We ran r2SCAN on an O atom (bonded to 2 In and 1 Ga; 3.83 Å from the defect) at an O vacancy holding one H (charge -1; as H on metal; the missing O was bonded to 3 In; nearest metals In at 1.9 Å, In at 2.0 Å, In at 2.2 Å, Zn at 3.0 Å and In at 3.1 Å) in InGaZnO4 in the amorphous phase (remark: such values missed their lab check; a learned potential made the glass; it may ionize in a larger cell; metals trap two of the electrons, and in HSE06 such forms are almost never as stable as charge +1) and found that its quadrupole coupling C_Q of ¹⁷O is 5.63 MHz and its field-gradient asymmetry η is 0.58. We ran HSE06 on r2SCAN geometries on an O atom (bonded to 2 In and 2 Zn; 3.93 Å from the defect) at interstitial H (charge +1; as a hydroxyl; nearest metals In at 2.5 Å, In at 2.6 Å, In at 2.9 Å, In at 3.2 Å and Zn at 3.2 Å) in amorphous In-Zn-O with In:Zn = 1:1 (remark: such values missed their lab check; a learned potential made the glass; includes a lasting rearrangement of the glass; the sign means little, as η is near 1) and found that its quadrupole coupling C_Q of ¹⁷O is -1.60 MHz. When an O atom (bonded to 2 In and 1 Zn; 3.70 Å from the defect) at interstitial H (charge -1; as H on metal; nearest metals In at 1.9 Å, In at 2.0 Å, In at 2.7 Å, Zn at 2.9 Å and In at 3.2 Å) in a-In–Ga–Zn–O with cation ratio In:Ga:Zn = 3:1:1 is calculated with HSE06 on r2SCAN geometries (remark: such values missed their lab check; a learned potential made the glass; usually not the lowest form at this charge; includes a lasting rearrangement of the glass), the quadrupole coupling C_Q of ¹⁷O is 5.55 MHz. We ran HSE06 on r2SCAN geometries on an O atom (bonded to 3 In at 2.04 to 2.14 Å) in In2O3 in the amorphous phase (quenched structure 3, no defects) (remark: such values missed their lab check; a learned potential made the glass) and found that its quadrupole coupling C_Q of ¹⁷O is 5.34 MHz. We ran r2SCAN on an O atom (bonded to 2 In and 1 Zn; to 2 In and 2 Zn without the defect; 1.77 Å from the defect) at interstitial H (charge -1; as a hydroxyl; nearest metals Zn at 2.6 Å, In at 2.8 Å, In at 2.9 Å, In at 3.1 Å and In at 3.1 Å) in a-In–Ga–Zn–O with cation ratio In:Ga:Zn = 5:1:3 (remark: such values missed their lab check; a learned potential made the glass; metals trap two of the electrons, and in HSE06 such forms are almost never as stable as charge +1; includes a lasting rearrangement of the glass) and found that its quadrupole coupling C_Q of ¹⁷O is 3.52 MHz and its field-gradient asymmetry η is 0.42. We ran r2SCAN on an O atom (bonded to 4 Zn at 1.94 to 2.24 Å) in amorphous In-Zn-O with In:Zn = 1:5 (quenched structure 2, no defects) (remark: such values missed their lab check; a learned potential made the glass) and found that its quadrupole coupling C_Q of ¹⁷O is 2.99 MHz and its field-gradient asymmetry η is 0.27. We ran HSE06 on r2SCAN geometries on an O atom (bonded to 1 Ga and 2 Zn at 1.80 to 1.95 Å) in a-In–Ga–Zn–O with cation ratio In:Ga:Zn = 1:1:2 (quenched structure 2, no defects) (remark: such values missed their lab check; a learned potential made the glass) and found that its quadrupole coupling C_Q of ¹⁷O is 4.65 MHz. We ran r2SCAN on an O atom (bonded to 2 Ga and 1 Zn; 2.80 Å from the defect) at an O vacancy (charge +2; the missing O was bonded to 3 Ga; nearest metals Ga at 2.3 Å, Ga at 2.6 Å, Ga at 2.8 Å, Ga at 2.8 Å and Zn at 2.9 Å) in amorphous In-Ga-Zn oxide (In:Ga:Zn = 1:3:2) (remark: such values missed their lab check; a learned potential made the glass) and found that its quadrupole coupling C_Q of ¹⁷O is 5.50 MHz and its field-gradient asymmetry η is 0.79. We ran HSE06 on r2SCAN geometries on an O atom (bonded to 3 In and 1 Ga at 1.81 to 2.55 Å) in amorphous In-Ga-O with In:Ga = 3:1 (quenched structure 1, no defects) (remark: such values missed their lab check; a learned potential made the glass) and found that its quadrupole coupling C_Q of ¹⁷O is 4.22 MHz. When an O atom (bonded to 3 In and 1 Zn; 2.94 Å from the defect) at interstitial H (charge -1; as a hydroxyl; nearest metals Zn at 2.4 Å, Zn at 2.5 Å, In at 2.7 Å, Zn at 2.9 Å and Zn at 3.3 Å) in a-In–Ga–Zn–O with cation ratio In:Ga:Zn = 5:1:6 is calculated with HSE06 on r2SCAN geometries (remark: such values missed their lab check; a learned potential made the glass; it may ionize in a larger cell; metals trap two of the electrons, and in HSE06 such forms are almost never as stable as charge +1), the quadrupole coupling C_Q of ¹⁷O is -2.56 MHz. When an O atom (bonded to 2 In and 1 Ga at 1.87 to 2.17 Å) (the lower in coupling of 2 such) in a-In–Ga–Zn–O with cation ratio In:Ga:Zn = 2:1:1 (quenched structure 7, no defects) is calculated with HSE06 on r2SCAN geometries (remark: such values missed their lab check; a learned potential made the glass), the quadrupole coupling C_Q of ¹⁷O is 4.26 MHz. We ran LAK on r2SCAN geometries on an O atom (bonded to 1 In, 1 Ga and 2 Zn; 2.41 Å from the defect) at interstitial H (charge -1; as H on metal; nearest metals Ga at 1.7 Å, In at 1.9 Å, Zn at 2.2 Å, Ga at 3.0 Å and In at 3.4 Å) in a-In–Ga–Zn–O with cation ratio In:Ga:Zn = 3:1:2 (remark: such values missed their lab check; a learned potential made the glass; the structure isn't a minimum in HSE06; usually not the lowest form at this charge; the sign means little, as η is near 1) and found that its quadrupole coupling C_Q of ¹⁷O is 2.19 MHz.